Calculated properties

When the complex formed by an O interstitial and La at the Al position in alpha-alumina (R-3c) (charge -2, atom: O with 4 Al at 1.86 to 1.90 Å and 4 O at 2.19 to 2.40 Å, part of the defect) is calculated with DFT-r2SCAN, the ground-state partial charge on oxygen from Bader analysis is -1.66 e and the change in O Bader charge relative to the perfect crystal is 0.01 e. When the complex formed by an O-site vacancy and Ca at the Ga position in β-gallium oxide (defect charge +1, on the Ga site with 4 O neighbours at 1.84–1.87 Å, the O site with 3 Ga neighbours at 1.84–1.94 Å and the Ga site with 6 O neighbours at 1.94–2.07 Å) is calculated with DFT-r2SCAN, the Bader atomic charge at a single O site (distance to defect centre: 1.8 Å) is -1.30 e, the Bader atomic charge at a single Ga site (distance to defect centre: 2.0 Å) is 1.92 e, the Bader atomic charge at a single O site (distance to defect centre: 2.3 Å) is -1.29 e, the Bader atomic charge at a single O site (distance to defect centre: 2.6 Å) is -1.31 e, the Bader atomic charge at a single O site (distance to defect centre: 2.9 Å) is -1.32 e and the average net Bader charge of 2 oxygen atoms at a distance of 3.1 Å from the defect centre is -1.31 e. When a surface O atom (bonded to Si, and to V of the adsorbate; accepting an H bond from O; 0.6 Å below the adsorbate-free surface's top heavy atom; one of 2 alike) beside the adsorbed product of the step O-H* + O-VO(OiPr)2* → (O)2VO(OiPr)* + iPrOH (earlier: VO(OiPr)3 binds at O-H and loses OiPr as iPrOH) on amorphous SiO2 with 4.1 OH per nm² (coverage 0.69 per nm²) is calculated with r2SCAN on r2SCAN+rVV10 geometries (remark: one small patch, and a learned potential made the glass; the surface is metastable, as it has a lower form; the product may have lower forms), the initial-state Bader charge of O (no core hole) is -1.36 e and the Bader charge on O in the core-hole state, including the charge of the hole is -0.81 e. We ran DFT-r2SCAN on the complex formed by Ti at the Hf position and S at the O position in monoclinic hafnium oxide (P2_1/c) (q = 0, 4-fold coordinated O site, host O–Hf bond lengths 2.14–2.25 Å) and found that its average net Bader charge of 2 oxygen atoms at a distance of 3.7 Å from the defect centre is -1.33 e and its Bader atomic charge at a single O site (distance to defect centre: 3.9 Å) is -1.35 e.